* rhombohedral BaTiO3, interstitial silver atom (Ag_i): DD-RSH-CAM distance from the Ag atom to its nearest neighbour, O (charge +3) 1.95 Å, distance from the Ag atom to its nearest neighbour, O (charge +2) 2.07 Å, distance from the Ag atom to its nearest neighbour, O (charge +1) 2.11 Å